DFT results

When SrNiSn (C2/m) is calculated with OFR2, the calculated band gap is 0.00 eV.
We ran PBEsol on Ti6SnPb (Pm-3) (SL with (m, n) = (1, 1)) and found that its calculated band gap is 0.00 eV.
When MnCu4ZnGa2 (P4/mmm) is calculated with r2SCAN, the calculated band gap is 0.00 eV.
We ran r²SCAN+SOC on ordered Ba0.5Sr0.5O (P-6m2) (SL with (m, n) = (1, 1)) and found that its calculated band gap is 3.16 eV.